Ge(110), with one H on each top Ge atom, etch step (*Ge)(*GeH)2GeH + Br2(g) → (*GeH)2GeHBr + *GeBr (Br2 breaking the Ge-Ge back bond), 1.36 nm² cell by HSE06-D3(BJ)//r²SCAN+rVV10 (remark: its k-points omit Γ, so the gap may be too wide) -> calculated band gap of the thin slab before the reaction step, including surface states 2.47 eV, pre-reaction highest occupied energy level of the slab with respect to vacuum -5.14 eV, pre-reaction lowest unoccupied energy level of the slab with respect to vacuum -2.67 eV, calculated thin-slab band gap including surface states after the reaction step and removal of any gaseous product 2.30 eV, top of the slab's occupied states relative to vacuum at the end of the step, with any evolved gas removed -5.65 eV, slab LUMO energy vs. vacuum after reaction, with any gas-phase product removed -3.35 eV
clean Si(111)-2×2 with adatoms, reaction Si3H8(g) → Si2H5* + SiH3* (dissociative adsorption; Si2H5 goes to the Si adatom and SiH3 to the Si rest atom) at an adatom and the nearest rest atom (bare Si and bare Si), 1.54 nm² cell by HSE06-D3(BJ)//r²SCAN+rVV10 (remark: its k-points omit Γ, so the gap may be too wide) -> calculated thin-slab band gap including surface states before the reaction 1.11 eV, vacuum-aligned highest occupied eigenvalue of the initial slab -5.26 eV, lowest unoccupied energy level of the starting slab with respect to vacuum -4.15 eV, calculated electronic gap of the thin slab model with its surface states in the TS structure 1.08 eV, calculated gap between the highest occupied and lowest unoccupied levels of the thin slab bearing the adsorbed products (surface states included) 1.00 eV